We ran revPBE on cubic Li$_3$Bi (-2.25% uniaxial strain along [111]) and found that its electron band mass is 0.34 m_0.